| Compound | Case | Theory | Remark | Quadrupole coupling C_Q of ¹⁷O [MHz] | Field-gradient asymmetry η |
|---|---|---|---|---|---|
| amorphous InGaZnO4 (cooled at 3 K/ps) | O atom (bonded to 1 Ga and 3 Zn at 1.85 to 2.12 Å), defect-free, quenched sample 7 | r²SCAN | such values missed their lab check; a learned potential made the glass | 1.46 | 0.64 |